{"formula": "beta-Ga2O3", "sg": "C2/m", "case": "interstitial Ar, in the growth that favours it most", "xc": "r2SCAN with HSE06 band edges", "remark": "further charges may be stable", "defect formation energy at mid-gap [eV]": 6.74}